compound, case, method, remark, mean nearest-neighbor distance of Zr [Å], shortest nearest-neighbor distance of Zr [Å], longest nearest-neighbor distance of Zr [Å], displacement of Zr from the lattice site [Å], mean nearest-neighbor distance of the replaced atom in the undoped host [Å]
GaN (space group P6_3mc) doped with 6.1×10²⁰ cm⁻³ of Zr replacing 1.39% of the Ga atoms, "periodic impurity array (q = 0), undoped r2SCAN latt. params., site sym. 3m", r2SCAN, not checked against measurements, 2.052, 2.049, 2.061, 0.05, 1.948